Relaxed structures from a DFT study of CH2OH adsorbed on Rh(100)

They can include metastable forms and reference structures, such as a clean host or a free molecule. Learned potentials proposed many of the starting structures, and made any amorphous part.

A slab (CH3ORh80), relaxed in rev-vdW-DF2 with the first 48 atoms held:
85
Lattice="10.7803 0 0 0 10.7803 0 0 0 22.5" pbc="T T F"
Rh 0 0 6
Rh 2.695 0 6
Rh 5.39 0 6
Rh 8.085 0 6
Rh 0 2.695 6
Rh 2.695 2.695 6
Rh 5.39 2.695 6
Rh 8.085 2.695 6
Rh 0 5.39 6
Rh 2.695 5.39 6
Rh 5.39 5.39 6
Rh 8.085 5.39 6
Rh 0 8.085 6
Rh 2.695 8.085 6
Rh 5.39 8.085 6
Rh 8.085 8.085 6
Rh 1.347 1.347 7.906
Rh 4.043 1.347 7.906
Rh 6.738 1.347 7.906
Rh 9.433 1.347 7.906
Rh 1.347 4.043 7.906
Rh 4.043 4.043 7.906
Rh 6.738 4.043 7.906
Rh 9.433 4.043 7.906
Rh 1.347 6.738 7.906
Rh 4.043 6.738 7.906
Rh 6.738 6.738 7.906
Rh 9.433 6.738 7.906
Rh 1.347 9.433 7.906
Rh 4.043 9.433 7.906
Rh 6.738 9.433 7.906
Rh 9.433 9.433 7.906
Rh 0 0 9.811
Rh 2.695 0 9.811
Rh 5.39 0 9.811
Rh 8.085 0 9.811
Rh 0 2.695 9.811
Rh 2.695 2.695 9.811
Rh 5.39 2.695 9.811
Rh 8.085 2.695 9.811
Rh 0 5.39 9.811
Rh 2.695 5.39 9.811
Rh 5.39 5.39 9.811
Rh 8.085 5.39 9.811
Rh 0 8.085 9.811
Rh 2.695 8.085 9.811
Rh 5.39 8.085 9.811
Rh 8.085 8.085 9.811
Rh 1.348 1.346 11.731
Rh 6.739 1.345 11.735
Rh 9.433 1.347 11.732
Rh 4.046 1.35 11.74
Rh 1.345 4.042 11.728
Rh 4.04 4.047 11.739
Rh 6.741 4.042 11.739
Rh 9.434 4.043 11.73
Rh 1.345 6.746 11.723
Rh 4.049 6.731 11.745
Rh 9.427 6.741 11.728
Rh 1.347 9.435 11.731
Rh 4.044 9.434 11.736
Rh 6.736 9.43 11.734
Rh 9.434 9.433 11.73
Rh 6.722 6.721 11.752
Rh 2.688 2.7 13.548
Rh 8.093 2.691 13.548
Rh 2.675 5.395 13.54
Rh 0 0.002 13.556
Rh 2.694 0.001 13.556
Rh 5.392 0.007 13.558
Rh 0.002 2.696 13.555
Rh 5.39 2.708 13.626
Rh 0.001 5.392 13.551
Rh 5.401 5.409 13.634
Rh 8.105 5.392 13.552
Rh -0.001 8.084 13.555
Rh 2.692 8.086 13.556
Rh 5.39 8.101 13.557
Rh 8.086 8.087 13.557
Rh 8.087 10.778 13.554
C 5.361 3.243 15.612
O 5.137 4.664 15.745
H 4.166 4.815 15.796
H 6.357 3.045 16.03
H 4.569 2.679 16.126

A slab (CH3ORh80), relaxed in rev-vdW-DF2 with the first 48 atoms held:
85
Lattice="10.7803 0 0 0 10.7803 0 0 0 22.5" pbc="T T F"
Rh 0 0 6
Rh 2.695 0 6
Rh 5.39 0 6
Rh 8.085 0 6
Rh 0 2.695 6
Rh 2.695 2.695 6
Rh 5.39 2.695 6
Rh 8.085 2.695 6
Rh 0 5.39 6
Rh 2.695 5.39 6
Rh 5.39 5.39 6
Rh 8.085 5.39 6
Rh 0 8.085 6
Rh 2.695 8.085 6
Rh 5.39 8.085 6
Rh 8.085 8.085 6
Rh 1.347 1.347 7.906
Rh 4.043 1.347 7.906
Rh 6.738 1.347 7.906
Rh 9.433 1.347 7.906
Rh 1.347 4.043 7.906
Rh 4.043 4.043 7.906
Rh 6.738 4.043 7.906
Rh 9.433 4.043 7.906
Rh 1.347 6.738 7.906
Rh 4.043 6.738 7.906
Rh 6.738 6.738 7.906
Rh 9.433 6.738 7.906
Rh 1.347 9.433 7.906
Rh 4.043 9.433 7.906
Rh 6.738 9.433 7.906
Rh 9.433 9.433 7.906
Rh 0 0 9.811
Rh 2.695 0 9.811
Rh 5.39 0 9.811
Rh 8.085 0 9.811
Rh 0 2.695 9.811
Rh 2.695 2.695 9.811
Rh 5.39 2.695 9.811
Rh 8.085 2.695 9.811
Rh 0 5.39 9.811
Rh 2.695 5.39 9.811
Rh 5.39 5.39 9.811
Rh 8.085 5.39 9.811
Rh 0 8.085 9.811
Rh 2.695 8.085 9.811
Rh 5.39 8.085 9.811
Rh 8.085 8.085 9.811
Rh 1.349 1.348 11.735
Rh 4.045 1.344 11.74
Rh 6.751 1.332 11.75
Rh 9.438 1.35 11.74
Rh 1.349 4.042 11.729
Rh 4.04 4.042 11.731
Rh 6.729 4.042 11.722
Rh 9.432 4.045 11.725
Rh 1.349 6.737 11.728
Rh 4.041 6.737 11.731
Rh 6.732 6.74 11.726
Rh 9.43 6.737 11.728
Rh 1.345 9.434 11.736
Rh 4.04 9.436 11.739
Rh 6.742 9.436 11.741
Rh 9.433 9.428 11.739
Rh 8.082 2.72 13.543
Rh 8.084 5.387 13.549
Rh 0.003 8.071 13.546
Rh 8.078 8.059 13.545
Rh 2.677 0.001 13.559
Rh 5.379 -0.001 13.559
Rh 8.056 0.014 13.649
Rh 10.751 0.001 13.631
Rh 0.003 2.715 13.553
Rh 2.695 2.695 13.556
Rh 5.391 2.698 13.556
Rh -0.001 5.393 13.552
Rh 2.692 5.39 13.555
Rh 5.391 5.39 13.554
Rh 2.692 8.085 13.555
Rh 5.386 8.082 13.556
H 8.455 10.476 15.373
C 9.627 10.779 15.384
H 9.405 1.903 15.683
H 10.038 9.921 15.942
O 9.806 1.134 16.157

A slab (CH3ORh80), relaxed in rev-vdW-DF2 with the first 48 atoms held:
85
Lattice="10.7803 0 0 0 10.7803 0 0 0 22.5" pbc="T T F"
Rh 0 0 6
Rh 2.695 0 6
Rh 5.39 0 6
Rh 8.085 0 6
Rh 0 2.695 6
Rh 2.695 2.695 6
Rh 5.39 2.695 6
Rh 8.085 2.695 6
Rh 0 5.39 6
Rh 2.695 5.39 6
Rh 5.39 5.39 6
Rh 8.085 5.39 6
Rh 0 8.085 6
Rh 2.695 8.085 6
Rh 5.39 8.085 6
Rh 8.085 8.085 6
Rh 1.347 1.347 7.906
Rh 4.043 1.347 7.906
Rh 6.738 1.347 7.906
Rh 9.433 1.347 7.906
Rh 1.347 4.043 7.906
Rh 4.043 4.043 7.906
Rh 6.738 4.043 7.906
Rh 9.433 4.043 7.906
Rh 1.347 6.738 7.906
Rh 4.043 6.738 7.906
Rh 6.738 6.738 7.906
Rh 9.433 6.738 7.906
Rh 1.347 9.433 7.906
Rh 4.043 9.433 7.906
Rh 6.738 9.433 7.906
Rh 9.433 9.433 7.906
Rh 0 0 9.811
Rh 2.695 0 9.811
Rh 5.39 0 9.811
Rh 8.085 0 9.811
Rh 0 2.695 9.811
Rh 2.695 2.695 9.811
Rh 5.39 2.695 9.811
Rh 8.085 2.695 9.811
Rh 0 5.39 9.811
Rh 2.695 5.39 9.811
Rh 5.39 5.39 9.811
Rh 8.085 5.39 9.811
Rh 0 8.085 9.811
Rh 2.695 8.085 9.811
Rh 5.39 8.085 9.811
Rh 8.085 8.085 9.811
Rh 1.345 1.345 11.74
Rh 4.042 1.349 11.731
Rh 6.737 1.348 11.732
Rh 9.431 1.349 11.736
Rh 1.346 4.041 11.736
Rh 4.043 4.04 11.731
Rh 6.737 4.042 11.73
Rh 9.434 4.045 11.734
Rh 1.341 6.744 11.744
Rh 4.045 6.729 11.724
Rh 6.743 6.734 11.728
Rh 1.351 9.428 11.739
Rh 4.045 9.433 11.728
Rh 6.736 9.432 11.73
Rh 9.43 9.434 11.738
Rh 9.448 6.754 11.752
Rh 8.077 0.003 13.548
Rh 2.715 8.08 13.54
Rh 2.701 10.775 13.549
Rh 5.388 -0.001 13.555
Rh 2.696 2.694 13.556
Rh 5.39 2.692 13.556
Rh 8.084 2.698 13.554
Rh 10.779 2.688 13.558
Rh 0 5.374 13.557
Rh 2.698 5.389 13.557
Rh 5.391 5.391 13.555
Rh 8.085 5.388 13.557
Rh 5.39 8.084 13.551
Rh 8.066 8.083 13.551
Rh 10.77 8.066 13.633
Rh -0.001 10.766 13.627
C 0.023 10.232 15.614
O 0.25 8.811 15.748
H 1.221 8.662 15.798
H 9.806 10.429 16.03
H 0.812 0.018 16.131
